Calculated properties

Task: estimate the r²SCAN+rVV10 result for an ultrathin sheet of In3Ga3SSe5 [Cm, #8] (2L) (remark: doubtful).
Answer: electron affinity 4.17 eV

Q: What does GW (G₀W₀@r²SCAN) give for AlBN2 [R3m, #160]?
A: The calculated band gap is 4.57 eV.

Task: estimate the r2SCAN result for a substitutional Cd impurity at the Ga site (Cd_Ga) in LaRu2Ga2B [P4/mmm, #123] (1 out of 8).
Answer: density of states within about 0.4 eV of the Fermi level 0.351 states/eV per atom

Q: What does r²SCAN+D3(BJ)-ATM give for an ultrathin sheet of InGeS3 [P-31m, #162] (2L)?
A: The calculated band gap is 1.87 eV.

Q: What does r²SCAN+rVV10 give for a substitutional Bi impurity at the Mn site (Bi_Mn) in Mn2V3O8 [C2/m, #12] (1 out of 4)?
A: The density of states within about 0.4 eV of the Fermi level is 0.267 states/eV per atom, the spin polarisation near the Fermi level is 99.60 %, the net spin moment of the cell is 22 μB and the largest spin moment on one atom is 4.292 μB.

Task: estimate the BLYP result for Na4AgCl5 [R-3m, #166] (remark: doubtful: it includes the strain energy of another functional's geometry).
Answer: formation energy -1.68 eV per atom

Q: What does rev-vdW-DF2 give for a (1 1 0)-oriented LaPd2Sn2 surface [C2/m, #12] (slab thickness = 13.0 Å)?
A: The calculated band gap is 0.00 eV.

Q: What does r²SCAN+rVV10 give for a substitutional In impurity at the Ni site (In_Ni) in Ca2NiN2 [I4/mmm, #139] (1 out of 6) (remark: doubtful: the moment doesn't fit the electron count, so bands are partly filled on this k-mesh)?
A: The net spin moment of the cell is 1.492 μB and the largest spin moment on one atom is 1.126 μB.

Task: estimate the rVV10 result for a substitutional Pb impurity at the Sn site (Pb_Sn) in romarchite (SnO) (1 out of 16).
Answer: substitution energy 0.31 eV

Q: What does PBEsol give for Zr2NbAu [P4/mmm, #123]?
A: The elastic constant C13 is 113.7 GPa, the elastic constant C33 is 172.6 GPa, the elastic constant C44 is 63.20 GPa, the Poisson's ratio (Hill average) is 0.363, the longitudinal speed of sound in a polycrystal is 4.392 km/s and the transverse speed of sound in a polycrystal is 2.038 km/s.

Q: What does HSE06 give for a (0 1 0)-oriented Nb3MoRu2 surface [Cmmm, #65] (slab thickness = 13.4 Å)?
A: The density of states within about 0.2 eV of the Fermi level is 0.532 states/eV per atom.

Task: estimate the PBEsol result for Ti3Pt2PdZn2Al [Amm2].
Answer: lowest optical phonon at the zone centre (negative if imaginary) 80.66 cm⁻¹

Q: What does MACE-MPA-0 (machine-learned potential) give for cubic spinel CdIn2O4?
A: The shear modulus (Hill average) is 43.63 GPa, the Young's modulus (Hill average) is 117.3 GPa, the elastic constant C11 is 162.1 GPa, the elastic constant C12 is 107.0 GPa, the elastic constant C44 is 59.41 GPa and the Poisson's ratio (Hill average) is 0.344.

Q: What does MACE-MPA-0 (machine-learned potential) give for Zr2Ta3Si4 [P21/c, #14]?
A: The volume is 16.8 Å³ per atom.

Q: What does r2SCAN give for the (010) surface of CaBiO3 [P21/c] (12.0 Å film)?
A: The surface energy is 0.61 J/m².

Task: estimate the PBEsol result for Ti5Mn3In [Imm2, #44].
Answer: density of states within about 0.4 eV of the Fermi level 1.023 states/eV per atom